According to B3LYP-D4/C-PCM, the 2nd intermediate of water cleaving the Si–O bond of Si(OH)2F–OSiH3 (cluster model, SiO2) in aqueous solution (6 further explicit waters, in pure water, associative path; at this point: adduct) has a silicon–oxygen separation along the bond to the leaving group of 1.777 Å.